DFT results

Formula, Case, Theory, Remark, d_max(Cl-Si) within the adsorbate [angstrom]
SiCl₄* on Si-terminated tetragonal MoSi₂(112) with Br* preadsorbed at 6.5 nm⁻², 1.24 nm² cell, rev-vdW-DF2, the surface itself rearranges; the layer has a lower arrangement that the search missed, 2.04